{"compound": "AlPt12Fe3", "space_group": "P4/mmm", "system": "biaxially strained by +1.5% in the (001) plane", "method": "PBEsol+DMFT", "largest lasting moment of a d shell in the paramagnet [μB]": 2.885, "largest instantaneous moment of a d shell [μB]": 3.025}
{"compound": "purple plague (Al2Au)", "method": "GGA-PBEsol", "bulk modulus [GPa]": 116}
{"compound": "HgCd6S7", "space_group": "R3m", "method": "GGA-PBEsol", "volume [Å³/atom]": 25}
{"compound": "Pb8S5Se3", "space_group": "C2/m", "system": "46% unlike-species pairs, C2/m ordering", "method": "r²SCAN", "remark": "doubtful", "electron effective mass [m_e]": 0.16}
{"compound": "GaInCdGeN4", "space_group": "I-4", "system": "under uniaxial strain of -3% in the [100] direction", "method": "MACE-MPA-0 (machine-learned potential)", "energy relative to the unstrained cell [meV/atom]": 3.900, "uniaxial stress, positive in tension [GPa]": -2.897}
{"compound": "GaNiW", "space_group": "Cmmm", "system": "lattice fixed to that of WNiAl", "method": "r²SCAN", "density of states within about 0.2 eV of the Fermi level [states/eV per atom]": 0.526}
{"compound": "CaCdMn8As4", "space_group": "P2/m", "method": "r²SCAN", "theoretical band gap [eV]": 0.0}
{"compound": "Co3Cr2", "space_group": "I4/mmm", "system": "at 5 GPa", "method": "GGA-PBEsol", "remark": "doubtful", "magnetic moment [μB/atom]": 0.1}